* monoclinic Zr3CoGa3 (C2/m): r²SCAN cell volume per atom 17.9 Å^3/atom